wurtzite GaN (P63mc), Al on Ga's site next to B on Ga's site, charge +1, spin 1/2, about Cs symmetry, nucleus: Ga with 4 N at 1.93 to 2.05 Å, 5.23 Å from the atom with the most spin, mean of 2 alike by hybrid DFT (HSE06) (remark: the isotropic part lacks core polarization) → smallest-magnitude principal value of the ⁶⁹Ga hyperfine tensor -4.95 MHz, ⁶⁹Ga principal hyperfine coupling constant (second largest in magnitude) -7.82 MHz, largest-magnitude principal value of the ⁶⁹Ga hyperfine tensor -7.85 MHz